At the DFT-PBEsol level, a neutral C-site vacancy (next to 4 Ti and 2 V) in TiVC2 (P4/mmm) (supercell size: 32 atoms, reference: pure elements) shows an E_f of 0.38 eV.
At the DFT-PBEsol level, an O substitutional on N (site 3 of 4) in Hf2NbCN2 (Pmm2) (12.5% O substitution) shows an a-axis lattice constant of 3.180 Å, a b lattice parameter of 4.479 Å, a unit-cell parameter c of 9.566 Å, an average distance from the dopant site to its 6 nearest neighbors of 2.350 Å and a change in cell volume per atom of 0.435 %.
According to DFT-PBE, a W substitutional on Nb in ordered Ta0.75Nb0.25As0.75P0.25 (C2) (1 of 4 replaced) has an energy of substitution of 1.61 eV.
At the PBE+D3(BJ) level, a sheet of YOI (P4/nmm) (1 layer) shows an E_form of -2.91 eV/atom.